Ba4 Cu6 La2 O13 (Fmmm, #69) by DFT (r2SCAN) => average electron effective mass 0.91 m_0